Calculated properties

When non-polar orthorhombic (Pbcn) HfO2 with Zr on 75% of the cation sites, with the dopants filling adjacent cation planes in turn, normal to the polar phase's b axis (Zr24Hf8O64 cell at its equilibrium lattice parameters) is calculated with r²SCAN+rVV10, the shortest edge of the pseudocubic cell is 4.980 Å, the middle edge of the pseudocubic cell is 5.201 Å and the longest edge of the pseudocubic cell is 5.675 Å.
When ZrO2 (polar orthorhombic, No. 29) doped with Y and Nb on 6.25% and 6.25% of the cation sites respectively (-2% biaxial strain relative to the polar phase's (001) plane, lowest-energy orientation for this phase, one Zr28Y2Nb2O64 SQS cell) is calculated with DFT-PBEsol (remark: not checked against measurements), the shortest edge of the pseudocubic cell is 4.957 Å, the middle edge of the pseudocubic cell is 5.156 Å and the longest edge of the pseudocubic cell is 5.280 Å.
We ran DFT-PBEsol on Ga,Ta co-doped antipolar orthorhombic Pbca ZrO2 with 12.5% Ga and 12.5% Ta on the cation sites (zero stress, one Zr24Ga4Ta4O64 special quasirandom structure (SQS)) (remark: not checked against measurements) and found that its shortest edge of the pseudocubic cell is 4.971 Å, its middle edge of the pseudocubic cell is 5.030 Å and its longest edge of the pseudocubic cell is 5.194 Å.
When tetragonal (P42/nmc) Hf0.5Zr0.5O2:Y with Y at a cation-site fraction of 12.5% and compensating V_O at an O-site fraction of 3.12% (-2% biaxial strain relative to the polar phase's (111) plane, lowest-energy orientation for this phase, one Hf14Zr14Y4O62 SQS cell) is calculated with DFT (LDA) (remark: not checked against measurements), the shortest edge of the pseudocubic cell is 5.031 Å, the middle edge of the pseudocubic cell is 5.058 Å and the longest edge of the pseudocubic cell is 5.063 Å.
When monoclinic HfO2 (P21/c) alloyed with Y and Ta at 6.25% and 6.25% of the metal sites, respectively (-2% biaxial strain relative to the polar phase's (001) plane, lowest-energy orientation for this phase, one Hf28Y2Ta2O64 SQS cell) is calculated with DFT-PBEsol (remark: not checked against measurements), the shortest edge of the pseudocubic cell is 4.929 Å, the middle edge of the pseudocubic cell is 5.130 Å and the longest edge of the pseudocubic cell is 5.357 Å.
When Ti-doped Pbcn Hf0.5Zr0.5O2 (6.25 cat.% Ti) (zero stress, one Hf15Zr15Ti2O64 special quasirandom structure (SQS)) is calculated with r²SCAN+rVV10 (remark: not checked against measurements), the shortest edge of the pseudocubic cell is 4.933 Å, the middle edge of the pseudocubic cell is 5.178 Å and the longest edge of the pseudocubic cell is 5.664 Å.
We ran DFT-r2SCAN on Ge-doped t-ZrO2 (P42/nmc, 25% Ge on cation sites) (zero stress, one Zr24Ge8O64 special quasirandom structure (SQS)) (remark: not checked against measurements; the tetragonal cell is distorted, and is tetragonal only on average) and found that its shortest edge of the pseudocubic cell is 5.020 Å, its middle edge of the pseudocubic cell is 5.047 Å and its longest edge of the pseudocubic cell is 5.294 Å.
When antipolar orthorhombic (Pbca) Hf0.5Zr0.5O2 with Ge on 18.8% of the cation sites (stress-free, one quasi-random Hf13Zr13Ge6O64 cell) is calculated with DFT-r2SCAN (remark: not checked against measurements), the shortest edge of the pseudocubic cell is 5.006 Å, the middle edge of the pseudocubic cell is 5.066 Å and the longest edge of the pseudocubic cell is 5.171 Å.
We ran r²SCAN+rVV10 on Gd-doped m-ZrO2 (P21/c), 6.25 cat% Gd, with 1.56% compensating O vacancies (zero stress, one Zr30Gd2O63 special quasirandom structure (SQS)) (remark: not checked against measurements) and found that its shortest edge of the pseudocubic cell is 5.173 Å, its middle edge of the pseudocubic cell is 5.234 Å and its longest edge of the pseudocubic cell is 5.331 Å.
When orthorhombic Pbcn HfO2 (lattice-matched to the polar phase's (001) plane under +2% biaxial strain, in its own preferred orientation by energy) is calculated with r²SCAN+rVV10 (remark: not checked against measurements), the shortest edge of the pseudocubic cell is 5.119 Å, the middle edge of the pseudocubic cell is 5.336 Å and the longest edge of the pseudocubic cell is 5.524 Å.
When antipolar orthorhombic Pbca Hf0.5Zr0.5O2 with a cerium cation fraction of 6.25% (-2% biaxial strain relative to the polar phase's (111) plane, lowest-energy orientation for this phase, one Hf15Zr15Ce2O64 SQS cell) is calculated with r²SCAN+rVV10 (remark: not checked against measurements), the shortest edge of the pseudocubic cell is 5.014 Å, the middle edge of the pseudocubic cell is 5.053 Å and the longest edge of the pseudocubic cell is 5.218 Å.
When ZrO2:Sc (Pca2₁, 6.25% cation-site substitution, 1.56% of O sites vacant for charge balance) (+3% biaxial strain relative to the polar phase's (111) plane, lowest-energy orientation for this phase, one Zr30Sc2O63 SQS cell) is calculated with DFT-r2SCAN (remark: not checked against measurements; the best-oriented polar phase is strongly distorted), the shortest edge of the pseudocubic cell is 5.134 Å, the middle edge of the pseudocubic cell is 5.150 Å and the longest edge of the pseudocubic cell is 5.340 Å.
When Al-doped antipolar orthorhombic Pbca Hf0.5Zr0.5O2 with 6.25% Al on the cation sites and 1.56% charge-compensating O vacancies on the O sites (-1% biaxial strain relative to the polar phase's (001) plane, lowest-energy orientation for this phase, one Hf15Zr15Al2O63 SQS cell) is calculated with DFT-r2SCAN (remark: not checked against measurements), the shortest edge of the pseudocubic cell is 4.980 Å, the middle edge of the pseudocubic cell is 5.089 Å and the longest edge of the pseudocubic cell is 5.208 Å.
When tetragonal (P42/nmc) Hf0.5Zr0.5O2 with Sr on 6.25% of the cation sites and compensating vacancies on 3.12% of the O sites (clamped to the polar phase's (111) plane at -2% biaxial strain, in its own lowest orientation, one quasi-random Hf15Zr15Sr2O62 cell) is calculated with DFT-r2SCAN (remark: not checked against measurements; the tetragonal cell is distorted, and is tetragonal only on average), the shortest edge of the pseudocubic cell is 5.111 Å, the middle edge of the pseudocubic cell is 5.113 Å and the longest edge of the pseudocubic cell is 5.202 Å.
We ran r²SCAN+rVV10 on monoclinic (P21/c) Hf0.5Zr0.5O2 with Ti on 6.25% of the cation sites (clamped to the polar phase's (001) plane at +3% biaxial strain, in its own lowest orientation, one quasi-random Hf15Zr15Ti2O64 cell) (remark: not checked against measurements) and found that its shortest edge of the pseudocubic cell is 5.076 Å, its middle edge of the pseudocubic cell is 5.169 Å and its longest edge of the pseudocubic cell is 5.400 Å.
When tetragonal (P42/nmc) HfO2 with In on 6.25% of the cation sites and compensating vacancies on 1.56% of the O sites (clamped to the polar phase's (001) plane at -2% biaxial strain, in its own lowest orientation, one quasi-random Hf30In2O63 cell) is calculated with r²SCAN+rVV10 (remark: not checked against measurements; the tetragonal cell is distorted, and is tetragonal only on average), the shortest edge of the pseudocubic cell is 4.928 Å, the middle edge of the pseudocubic cell is 5.127 Å and the longest edge of the pseudocubic cell is 5.131 Å.